DFT results

Crystal; Symmetry; Functional; Remark; Result
Cl8Na2Ti3; C2/m; r2SCAN+U; -; "effective mass mn* for electrons 4° away from the a axis 3.0 mₑ; electron m* (∥ b) 3.3 mₑ; electron effective mass at 4° from the normal to the ab plane 12 mₑ"
LaMg2Sn2; P4/mmm; r2SCAN meta-GGA; -; "minimum Sn–Sn interatomic distance 2.79 Å; shortest Mg–Sn distance 2.93 Å; shortest La–Sn distance 3.50 Å"
LaNiC; P-1; r2SCAN meta-GGA; -; "lightness (L*) 73; CIE 1976 a* coordinate -1; CIELAB b* (+ yellow, − blue) 4; CIELAB chroma 4"
Pt5SiSb; P4/mmm; r2SCAN meta-GGA; -; ρ × λ (worst axis) 20.5 ×10⁻¹⁶ Ω m²
Pt6RhRu; P4/mmm; r2SCAN meta-GGA; -; Ru spin moment magnitude (with SOC) 1.60 μB
HgCdCl2; R-3m; r2SCAN+rVV10; -; calculated band gap 1.48 eV
InPdSc; P-62m; r2SCAN meta-GGA; metallic, and in good metals electrons carry most of the heat; "ratio of bulk modulus to shear modulus 3.03; P-wave velocity VP 4.47 km/s; shear-wave speed cs 2.14 km/s; mean sound velocity vm 2.40 km/s; θ_Debye 267 K; κL,min 0.67 W m-1 K-1"
AsAuBa; P6_3/mmc; r2SCAN+rVV10; -; "Vzz(Ba) -2.91 ×10²¹ V/m²; quadrupole asymmetry parameter for barium 0.00; magnitude of the Ba quadrupole coupling constant 16.6 MHz; highest pure quadrupole resonance frequency of barium 8.30 MHz; Vzz(As) -18.6 ×10²¹ V/m²; quadrupole asymmetry parameter for arsenic 0.00"